First-principles data

formula; case; functional; remark; result
interstitial H at the (211) twin boundary in C11b MoSi2; most stable site, one solute atom per 0.85 nm²; DFT (r2SCAN); -; "d_min(H-Mo) at the H solute 1.94 Å; d_min(H-Si) at the H solute 2.35 Å; Bader partial charge of the H impurity atom -0.31 e; Voronoi volume VV of solute H 9.6 Å³"
interfacial H in the Mo(110)/SiO2(0001) coincidence interface (crystalline SiO2, α-quartz structure, O-terminated); minimum-energy site, areal solute density 1/1.19 nm⁻², commensurate 17:6 surface cells, θ = 4.7°, ε(SiO2) = -0.9%, -4.3%; DFT (r2SCAN); "an idealized interface, with no sites tried inside the SiO2; the partner has distorted"; "d_min(H-Mo) at the H solute 1.82 Å; d_min(H-O) at the H solute 2.41 Å; Bader partial charge of the H impurity atom -0.36 e; Voronoi volume VV of solute H 13.5 Å³"
H segregated at the Σ9 (114)[1-10] symmetric tilt grain boundary in bcc Mo; preferred segregation site, areal solute density 1/0.84 nm⁻²; DFT (r2SCAN); -; "d_min(H-Mo) at the H solute 2.05 Å; Bader partial charge of the H impurity atom -0.45 e; Voronoi volume VV of solute H 10.2 Å³"